[derived from AMSET without the carriers' screening of phonons (r2SCAN's bands fitted to HSE06's, with spin-orbit coupling), and from the phonons' Boltzmann equation (r2SCAN+rVV10)] YCu2ScTe4 (P2/m, monoclinic): figure of merit zT at 300 K and optimal hole doping, with κ_l from first principles = 0.084